Computed values

HSE06 ΔSCF on r²SCAN+rVV10 geometries gives a C atom (in C2H8N, which has no bond to the surface; bonded to 3 H and N; one of 2 alike) of reacted HNMe2 (turned into C2H8N (with H from the slab, with no bond to the surface)) on zinc-blende ZnS(110) at 1 ML H$_{2}$S (one per top Zn), a third of it split into SH and H (θ = 0.82 nm⁻²) (remark: not checked against measurements; the surface is metastable, as it has a lower form; other products may be lower) a C 1s XPS chemical shift relative to C bonded to 3 H and N in gaseous dimethylamine (HNMe2) of 0.23 eV.
all-electron r²SCAN ΔSCF on r²SCAN+rVV10 geometries predicts that a C atom (bonded to O) of gaseous carbon monoxide (CO) (free molecule) has a ΔBE(C 1s) vs. gas-phase CH$_{4}$ (reference C bonded to 4 H) of 5.52 eV.
RPBE ΔSCF on r²SCAN+rVV10 geometries predicts that a C atom (in C6H18HfN3; bonded to 3 H and N; C-N 1.45 Å) of reacted HfCp(NMe2)3 (split into C6H18HfN3 (on Si and Ti) and C5H5 (on Ti)) on clean C54-TiSi$_{2}$(001) slab (θ = 0.64 nm⁻²) (remark: not checked against measurements; the thin slab distorts; the surface is metastable, as it has a lower form; other products may be lower; the hole is probably overscreened in this small cell; a charge-transfer final state, so the main line may lie higher) has a C 1s CLS (ref.: C bonded to 3 H and N in HfCp(NMe2)3 gas, WF of adsorbate-free surface added) of -0.72 eV.
r²SCAN ΔSCF on r²SCAN+rVV10 geometries gives a C atom (in C6H18N3Sn; bonded to 3 H and N; one of 6 alike) of the adsorbed product of the step O-H* + Sn(NMe2)4 → O-Sn(NMe2)3* + HNMe2 on amorphous SiO$_{2}$ with a surface OH density of 4.1 nm⁻² (θ = 0.69 nm⁻²) (remark: not checked against measurements; one small patch, and a learned potential made the glass; the surface is metastable, as it has a lower form; the product may have lower forms) a C 1s core-level shift relative to C bonded to 3 H and N in gas-phase Sn(NMe2)4 of 0.44 eV, a ΔBE_initial(C 1s) vs. C bonded to 3 H and N in Sn(NMe2)4(g) of 0.93 eV and a final-state component of the C 1s XPS shift relative to C with 3 H and N neighbors in gaseous tetrakis(dimethylamido)tin of -0.49 eV.
PBEsol ΔSCF on r²SCAN geometries gives the $\mathrm{B_{C}}$–$\mathrm{S_{C}}$ pair in diamond (carbon) (charge +1, atom: C with 3 C at 1.53 to 1.54 Å and 1 S at 1.70 Å, 1.7 Å from the defect) (remark: such values missed their lab check; one k-point can split like atoms by about 0.3 eV) a change in carbon 1s binding energy from its perfect-crystal value of 1.78 eV.
r²SCAN ΔSCF on r²SCAN+rVV10 geometries predicts that a C atom (in C6H18N3Sn; bonded to 3 H and N; one of 6 alike) of reacted Sn(NMe2)4 (split into C6H18N3Sn (on Cu) and C2H6N (on Cu)) on clean (100) surface of copper (θ = 0.99 nm⁻²) (remark: not checked against measurements; other products may be lower) has a vacuum-referenced C 1s binding-energy shift (using the adsorbate-free surface work function) relative to C bonded to 3 H and N in gaseous Sn(NMe2)4 of -1.02 eV, an initial-state ΔBE of C 1s (reference: C bonded to 3 H and N in Sn(NMe2)4 vapor, work function of the adsorbate-free surface added) of 0.76 eV and a final-state (screening) part of the C 1s shift (relative to C bonded to 3 H and N in gaseous Sn(NMe2)4, after adding the adsorbate-free surface's work function) of -1.78 eV.
HSE06 ΔSCF on r²SCAN+rVV10 geometries predicts that a C atom (in C9H21O3Ti; bonded to H, O and 2 C; one of 3 alike) of the adsorbed product of the step O-H* + Ti(OiPr)4 → O-Ti(OiPr)3* + iPrOH on amorphous Ta$_{2}$O$_{5}$ with a surface OH density of 4.7 nm⁻² (θ = 0.79 nm⁻²) (remark: not checked against measurements; one small patch, and a learned potential made the glass; the surface is metastable, as it has a lower form; the product may have lower forms) has a core-level C 1s binding-energy shift (relative to C bonded to H, O and 2 C in gaseous Ti(OiPr)4) of -0.77 eV.
RPBE ΔSCF on r²SCAN+rVV10 geometries predicts that a C atom (bonded to 2 H and 2 C; one of 2 alike) of intact adsorbed BuPO3H2 on (2×2)-O/Ru(0001) (0.25 ML, hcp hollow) (θ = 0.57 nm⁻²) (remark: not checked against measurements) has a core-level C 1s binding-energy shift (relative to C bonded to 2 H and 2 C in gaseous BuPO3H2, a mean over 2 such atoms, after adding the adsorbate-free surface's work function) of -1.19 eV.
r²SCAN ΔSCF on r²SCAN+rVV10 geometries gives a C atom (bonded to 3 H and C) of intact adsorbed EtOH on amorphous HfO$_{2}$ bearing 6.7 fluorine atoms per square nanometer (θ = 0.84 nm⁻²) (remark: not checked against measurements; one small patch, and a learned potential made the glass; the surface is metastable, as it has a lower form; a bond of the surface opens) a core-level C 1s binding-energy shift relative to C bonded to 3 H and C in gaseous EtOH of 0.11 eV, an initial-state part of the C 1s shift (relative to C bonded to 3 H and C in gaseous EtOH) of 1.10 eV and a final-state (screening) part of the C 1s shift (relative to C bonded to 3 H and C in gaseous EtOH) of -0.99 eV.
RPBE ΔSCF on r²SCAN+rVV10 geometries predicts that a C atom (bonded to 3 H and N; one of 4 alike) of intact adsorbed W(NtBu)2(NMe2)2 on pristine NiSi(010) in the Pnma setting with b as the smallest lattice parameter (θ = 0.44 nm⁻²) (remark: not checked against measurements; the thin slab distorts; the surface is metastable, as it has a lower form; partly dissociated, with a bond stretched by over 18%) has a core-level C 1s binding-energy shift (relative to C bonded to 3 H and N in gaseous W(NtBu)2(NMe2)2, after adding the adsorbate-free surface's work function) of -0.77 eV.
r²SCAN ΔSCF on r²SCAN+rVV10 geometries predicts that a C atom (in C6H5CoO; bonded to O and Co, and to Ti of the surface) of the adsorbed product of the step CoCp(CO)2 → Co(C5H5)(CO)* + CO* on clean (100) surface of TiN (θ = 0.86 nm⁻²) (remark: not checked against measurements; the product may have lower forms) has a C 1s binding energy shift vs. C bound to O and Co in gaseous CpCo(CO)2 (adsorbate-free surface's work function added) of -4.66 eV, an initial-state part of the C 1s shift (relative to C bonded to O and Co in gaseous CoCp(CO)2, after adding the adsorbate-free surface's work function) of -1.72 eV and a final-state (screening) part of the C 1s shift (relative to C bonded to O and Co in gaseous CoCp(CO)2, after adding the adsorbate-free surface's work function) of -2.94 eV.
RPBE ΔSCF on r²SCAN+rVV10 geometries predicts that a C atom (in C6H14N; bonded to H, N and 2 C; C-N 1.50 Å, C-C 1.53 to 1.54 Å) of the adsorbed product of the step SiH3(NiPr2) → SiH3* + NiPr2* on W(110) slab with a p(2×1) array of O adatoms in threefold-coordinated hollows (½ monolayer) (θ = 0.88 nm⁻²) (remark: not checked against measurements; the product may have lower forms) has a core-level C 1s binding-energy shift (relative to C bonded to H, N and 2 C in gaseous SiH3(NiPr2), after adding the adsorbate-free surface's work function) of -1.25 eV.
PBEsol ΔSCF on r²SCAN+rVV10 geometries gives a C atom (in C5HF6O2; bonded to O and 2 C) of reacted hexafluoroacetylacetone (enol) (split into C5HF6O2 (on Ga and N) and H (on N)) on clean (10$\bar{1}$0) surface of GaN (θ = 1.01 nm⁻²) (remark: not checked against measurements; other products may be lower) a chemical shift in C 1s binding energy against C bonded to O and 2 C in gaseous 1,1,1,5,5,5-hexafluoro-2,4-pentanedione (bonds of 1.31, 1.36 and 1.52 Å to heavy atoms) of -2.49 eV.
r²SCAN ΔSCF gives the $\mathrm{C_{N}}$–$\mathrm{S_{N}}$ pair in 2H-aluminium nitride (charge 0, atom: C with 4 Al at 1.87 to 1.89 Å, part of the defect) (remark: such values missed their lab check) a C 1s core-level binding energy shift relative to substitutional C on the N site in charge state -1 of 0.58 eV, a C 1s initial-state CLS vs. C_N (q = -1) of 0.59 eV and a final-state contribution to the C 1s core-level shift relative to C on the N site in charge state -1 of -0.01 eV.
PBEsol ΔSCF on r²SCAN+rVV10 geometries predicts that a C atom (bonded to H and 2 C, and to Ta of the surface; one of 2 alike) of intact adsorbed thiophene on clean, distorted cubic TaN(100) surface (θ = 0.65 nm⁻²) (remark: not checked against measurements; the thin slab distorts; the surface is metastable, as it has a lower form; the slab is probably too thin, so it may be 0.4 eV off) has a core-level C 1s binding-energy shift (relative to C bonded to H and 2 C in gaseous thiophene, after adding the adsorbate-free surface's work function) of -2.21 eV.
r²SCAN ΔSCF on r²SCAN+rVV10 geometries gives a C atom (bonded to 2 O and C) of intact adsorbed tBuCOOH on hydroxyl-covered monoclinic ZrO$_{2}$($\bar{1}$11) with a bridging OH density of 4.5 × 10¹⁴ cm⁻² (θ = 0.75 nm⁻²) (remark: not checked against measurements; at best metastable, as a reacted form is lower; less sure, as electrons probably drifted into a level that the hole pulls down) a core-level C 1s binding-energy shift (relative to C bonded to 2 O and C in gaseous tBuCOOH) of -0.83 eV and a final-state (screening) part of the C 1s shift (relative to C bonded to 2 O and C in gaseous tBuCOOH) of -1.58 eV.
RPBE ΔSCF on r²SCAN+rVV10 geometries gives a C atom (bonded to 3 H and N; C-N 1.38 Å; one of 3 alike) of intact adsorbed Al(NMe2)3 on Ir(111) surface with a 1/4 ML (2×2) oxygen overlayer in fcc hollow sites (θ = 0.98 nm⁻²) (remark: not checked against measurements) a core-level C 1s binding-energy shift (relative to C bonded to 3 H and N in gaseous Al(NMe2)3, after adding the adsorbate-free surface's work function) of -0.79 eV.
r²SCAN ΔSCF on r²SCAN+rVV10 geometries predicts that a C atom (bonded to O and 2 C) of intact adsorbed hexafluoroacetylacetone (enol) on clean (110) surface of InP (θ = 0.68 nm⁻²) (remark: not checked against measurements) has a chemical shift in C 1s binding energy against C bonded to O and 2 C in gaseous 1,1,1,5,5,5-hexafluoro-2,4-pentanedione (bonds of 1.23, 1.43 and 1.54 Å to heavy atoms) of -3.38 eV, an initial-state part of the C 1s shift (relative to C bonded to O and 2 C in gaseous Hhfac, 1.23, 1.43 and 1.54 Å from its heavy neighbours) of -1.40 eV and a final-state (screening) part of the C 1s shift (relative to C bonded to O and 2 C in gaseous Hhfac, 1.23, 1.43 and 1.54 Å from its heavy neighbours) of -1.98 eV.
PBEsol ΔSCF on r²SCAN+rVV10 geometries predicts that a C atom (in C6H16N2Ti; bonded to 2 H, N and C; one of 2 alike) of the adsorbed product of the step O-H* + O-Ti(NEtMe)3* → (O)2Ti(NEtMe)2* + HNEtMe (earlier: Ti(NEtMe)4 binds at O-H and loses NEtMe as HNEtMe) on TiO$_{2}$(001) (anatase, hydroxylated, terminal OH at 4.7 nm⁻²) (θ = 0.78 nm⁻²) (remark: not checked against measurements; the real surface's full reconstruction is left out; the product may have lower forms) has a core-level C 1s binding-energy shift (relative to C bonded to 2 H, N and C in gaseous Ti(NEtMe)4) of 0.21 eV.
r²SCAN ΔSCF on r²SCAN+rVV10 geometries gives a C atom (bonded to H, N and 2 C; one of 2 alike) of intact adsorbed SiH3(NiPr2) on p(2×2) asymmetric-dimer reconstruction of clean Si(100) (θ = 0.85 nm⁻²) (remark: not checked against measurements; at best metastable, as a reacted form is lower) a core-level C 1s binding-energy shift (relative to C bonded to H, N and 2 C in gaseous SiH3(NiPr2)) of -0.20 eV.
r²SCAN ΔSCF on r²SCAN+rVV10 geometries predicts that a C atom (in C7H12NOZr; bonded to 3 H and N; one of 2 alike) of the adsorbed product of the step O-Zr(C5H5)(NMe2)2* + H2O → O-Zr(C5H5)(NMe2)(OH)* + HNMe2 (earlier: ZrCp(NMe2)3 binds at O-H and loses NMe2 as HNMe2) on (0001) face of hexagonal-phase La$_{2}$O$_{3}$ after hydroxylation, with OH at an areal density of 10.0 nm⁻² (θ = 0.83 nm⁻²) (remark: not checked against measurements; one of several forms of this termination; the surface is metastable, as it has a lower form; the product may have lower forms; a little less sure, as it converged slowly) has a C 1s core-level shift relative to C bonded to 3 H and N in gas-phase ZrCp(NMe2)3 of -1.63 eV and a ΔBE_fs of C 1s referenced to C bonded to 3 H and N in gaseous ZrCp(NMe2)3 of -0.92 eV.
PBEsol ΔSCF on r²SCAN geometries gives the $\mathrm{Ti_{Si}}$–$\mathrm{F_{i}}$ pair in 4H-carborundum (4H polytype, charge -1, on the Si site with 4 C at 1.89 to 1.90 Å, atom: C with 3 Si at 1.83 to 1.89 Å, 1 Ti at 2.06 Å and 1 F at 2.33 Å, 2.1 Å from the defect) (remark: such values missed their lab check) a C 1s XPS chemical shift vs. the equivalent site in the defect-free crystal of -0.91 eV and a C 1s binding energy minus its site-averaged value in the defect-free lattice of -0.94 eV.
HSE06 ΔSCF on r²SCAN+rVV10 geometries predicts that a C atom (in CHO2; bonded to H and 2 O) of reacted HCOOH (split into CHO2 (on In) and H (on O)) on hydroxylated bixbyite In2O3(111), with 3.4 bridging OH per nm² (coverage 0.56 per nm²) (remark: not checked against measurements; other products may be lower; less sure, as electrons probably drifted into a level that the hole pulls down) has a C 1s core-electron binding energy shift (ΔCEBE) from C attached to H and 2 O in gaseous HCOOH of -2.52 eV.
PBEsol ΔSCF on r²SCAN+rVV10 geometries gives a C atom (in C4CoO4; bonded to O and Co; C-O 1.14 Å, C-Co 1.79 Å; one of 2 alike) of reacted Co2(CO)8 (split into 2 × C4CoO4 (on Co and Si)) on bare CoSi2(111), ending in a Si-Co-Si trilayer (coverage 0.91 per nm²) (remark: not checked against measurements; other products may be lower) a core-level C 1s binding-energy shift (relative to C bonded to O and Co in gaseous Co2(CO)8, a mean over 6 such atoms, after adding the adsorbate-free surface's work function) of -2.38 eV.